First-principles data

crystal	space group	method	result
Al4P3As	P-4m2	GGA-PBEsol	long-wavelength refractive index (mean over directions) 2.935
AlInScN3	No. 156	GGA-PBEsol	long-wavelength refractive index (mean over directions) 2.868; birefringence (extraordinary less ordinary index) -0.005
SnHfS4	No. 82	GGA-PBEsol	long-wavelength refractive index (mean over directions) 2.412
Al2GaPAs2	No. 8	GGA-PBEsol	long-wavelength refractive index (mean over directions) 3.182